Calculated properties

(2 1 1) body-centered cubic silver(I) phosphate surface, O-terminated, with Ag beneath, from the bulk band edges by HSE06 → electron affinity (EA) 5.54 eV
Ga1.5Co0.5O3 (C2/m), random alloy by r²SCAN → ΔEf -1.85 eV per atom
(0001) hexagonal FeY6Sb2 surface (P-62m), Y3Fe-terminated, with Y3Sb2 beneath by r²SCAN+rVV10 → vacuum work function 3.29 eV
tetragonal Cu3AsS4 (I-42m), copper vacancy, site 2a at 0 0 0 by HSE06 → charge-state transition level (0/−1) referenced to the VBM 0.03 eV, charge-state transition level (0/−1) under the CBM 0.70 eV
tetragonal SnGa2MgAs4 (I-42m), arsenic vacancy, in the growth that favours it most by r²SCAN+rVV10 with HSE06 band edges → charge-state -3 formation energy (EF at the VB maximum) 6.12 eV
tetragonal Be2Na4K2O5 (P4_2/mnm), substitutional nitrogen on the oxygen site, site 8j at 0.23 0.23 0.36, in the growth that favours it most by r²SCAN with HSE06 band edges → defect formation energy at mid-gap 1.77 eV
orthorhombic Bi3B5O12 (Pnma), substitutional silicon on the boron site, site 4c at 0.2 0.25 0.99, in the growth that favours it most by r²SCAN+rVV10 with HSE06 band edges → defect formation energy at mid-gap 0.32 eV
(1 0 0) tetragonal In8IrLa2 surface (P4/mmm), terminated by 5 In, with La2IrIn3 beneath by r²SCAN → vacuum work function 4.20 eV
cubic V3TiN4 (Pm-3m), neutral nitrogen vacancy, site 1b at 0.5 0.5 0.5, N-rich by r²SCAN → formation enthalpy 2.00 eV
(1 0 0) cubic ordered Hg0.75Zn0.25S surface (P-43m), terminated by half a layer of Hg, with 2 S beneath by r²SCAN+rVV10 → half the trace of the surface stress tensor (tensile positive) 0.2 N/m
(01-12) rhombohedral RuCaBa3O6 surface (R-3c), O-terminated, with BaCa beneath, from the bulk band edges by HSE06 → ionization potential (IP) 3.58 eV
orthorhombic HfEr2S5 (Pnma), substitutional niobium on the hafnium site, in the growth that favours it most by r²SCAN with HSE06 band edges → charge-state +1 formation energy (EF at the VB maximum) -0.60 eV, charge-state 0 formation energy (EF at the VB maximum) 0.69 eV, charge-state -1 formation energy (EF at the VB maximum) 2.49 eV